Simulation summary

TbCo9Si2 in I41/amd was studied in PBE, where its lattice parameter along the a axis equals 9.650 Å and its lattice parameter c equals 6.270 Å.